DFT (LDA) predicts that Sr2MoWO8 (I-4) (remark: doubtful) has a mh* (harmonic average over directions) of 2.259 m0.
PW91 predicts that ScYAlN3 (P3m1) has a mh* (harmonic average over directions) of 0.435 m0.
DFT (LDA) gives Al2AsSb (P-4m2) (pressurized to 4 GPa) a mh* (harmonic average over directions) of 0.202 m0.
DFT-PBEsol gives ScAlN2 (R-3m) (biaxially strained by -0.8% in the (0001) plane) a mh* (harmonic average over directions) of 0.475 m0, an E(ε) − E(0) of 2.359 meV per atom and an avg. in-plane stress (+ = tension) of -4.679 GPa.
PBEsol+D3(BJ) gives T2-MgAl2C2 (P-3m1) (uniaxially strained by -1% along [11-20]) (remark: doubtful) a mh* (harmonic average over directions) of 0.607 m0.
PBE+D3 gives GaAlSb2 (P-4m2) (biaxially strained by -1.2% in the (001) plane) a mh* (harmonic average over directions) of 0.090 m0, an E(ε) − E(0) of 2.227 meV per atom and an avg. in-plane stress (+ = tension) of -1.016 GPa.
optB88-vdW predicts that Na2O (Fm-3m) (-2% uniaxial strain along [001]) (remark: doubtful) has a mh* (harmonic average over directions) of 1.392 m0.
DFT-PBE gives zincblende boron arsenide ((111) biaxial strain, ε∥ = +1.6%, ε⊥ = 0) a mh* (harmonic average over directions) of 0.232 m0.
PW91 predicts that YGaN2 (P-4m2) has a mh* (harmonic average over directions) of 1.493 m0, a G_VRH of 36.35 GPa, a polycrystalline Young's modulus (Hill) of 99.24 GPa, an elastic stiffness c11 of 201.8 GPa and an elastic stiffness c12 of 61.30 GPa.
DFT-PBE gives elpasolite Cs2NaYF6 (Fm-3m) (remark: doubtful) a mh* (harmonic average over directions) of 7.315 m0.
PBEsol+D3(BJ) predicts that Li3Sb (Fm-3m) (+1.6% biaxial strain in the (001) plane, other dimensions held) has a mh* (harmonic average over directions) of 0.268 m0, an E(ε) − E(0) of 2.302 meV per atom and an avg. in-plane stress (+ = tension) of 1.375 GPa.
mBJ gives LiI (Fm-3m) (+1.5% biaxial strain in the (001) plane, other dimensions held) a mh* (harmonic average over directions) of 0.811 m0.
DFT-PBEsol predicts that B2AsSb (R3m) (-3% uniaxial strain along [0001]) has a mh* (harmonic average over directions) of 0.223 m0, a G_VRH of 103.7 GPa, a polycrystalline Young's modulus (Hill) of 245.8 GPa, an elastic stiffness c11 of 266.1 GPa and an elastic stiffness c12 of 55.92 GPa.
DFT-PBEsol gives cubic potassium bismuthide (Fm-3m) (remark: doubtful) a mh* (harmonic average over directions) of 0.172 m0.
rSCAN gives gamma-copper(I) iodide a mh* (harmonic average over directions) of 0.507 m0. In experiments on CuI (F-43m), the hole mass is 1.4 m_e (γ).
DFT-PBEsol predicts that ilmenite-type magnesium metagermanate (pressurized to 12 GPa) has a mh* (harmonic average over directions) of 1.966 m0, a G_VRH of 114.9 GPa, a polycrystalline Young's modulus (Hill) of 295.7 GPa, an elastic stiffness c11 of 424.0 GPa and an elastic stiffness c12 of 182.9 GPa.
mBJ predicts that BeZnSeTe (P3m1) has a mh* (harmonic average over directions) of 0.427 m0.
DFT (LDA) predicts that calcite-type indium borate has a mh* (harmonic average over directions) of 1.462 m0.
DFT-PBE gives rocksalt calcium sulfide (Fm-3m) (biaxially strained by +1.5% in the (001) plane) a mh* (harmonic average over directions) of 0.510 m0, an E(ε) − E(0) of 4.309 meV per atom and an avg. in-plane stress (+ = tension) of 1.881 GPa.
DFT-PBEsol predicts that ZnGeN2 (zinc germanium nitride) (R-3m) (biaxially strained by -1.2% in the (0001) plane) has a mh* (harmonic average over directions) of 0.614 m0, a G_VRH of 110.6 GPa, a polycrystalline Young's modulus (Hill) of 286.9 GPa, an elastic stiffness c11 of 489.1 GPa and an elastic stiffness c12 of 142.8 GPa.
DFT-PBEsol predicts that CdTe (cadmium telluride) (uniaxially strained by -3% along [001]) has a mh* (harmonic average over directions) of 0.126 m0, a G_VRH of 13.88 GPa, a polycrystalline Young's modulus (Hill) of 37.57 GPa, an E(ε) − E(0) of 2.256 meV per atom and a uniaxial stress (tension positive) of -0.659 GPa. Experimentally, unstrained CdTe (F-43m) has a hole mass of 0.72 m_e and a shear modulus of 14.2 GPa. Experimentally, unstrained CdTe (zincblende, F-43m) has a Young's modulus of 37 GPa.
PW91 gives ScInN2 (R-3m) a mh* (harmonic average over directions) of 0.415 m0.
DFT-PBE predicts that InAlN2 (R3m) (biaxially strained by +1.5% in the (0001) plane) has a mh* (harmonic average over directions) of 0.333 m0.
DFT-PBE gives Rb3AgBr4 (Pm-3m) (remark: doubtful) a mh* (harmonic average over directions) of 1.171 m0.